Computed values

Crystal & Space group & Theory & Remark & Energy of mixing from WH and MoH in the P63/mmc structure [meV/atom] \\
\hline
MoW2H3 & Cmcm & LDA & doubtful: it includes the strain energy of another functional's geometry & -1.689 \\